{"formula": "CuO2Sn", "sg": "P4mm", "case": "2D form, 2 layers", "xc": "DFT-LDA", "remark": "doubtful", "work function [eV]": 5.00}